First-principles data

[r2SCAN meta-GGA] AcAsO3 in P2_1/m: Ac 6d orbital occupancy per atom = 1.1, actinium 6d band centre (filled states only, valence band top at zero) = -3.37 eV, Ac 5f orbital occupancy per atom = 0.4, actinium 5f band centre (filled states only, valence band top at zero) = -2.95 eV, As 4s orbital occupancy per atom = 1.1, arsenic 4s band centre (filled states only, valence band top at zero) = -7.39 eV
[r2SCAN meta-GGA] PtV6Sb in Pm-3: average QTAIM charge of V = 0.61 e, average QTAIM charge of Pt = -2.26 e, average QTAIM charge of Sb = -1.42 e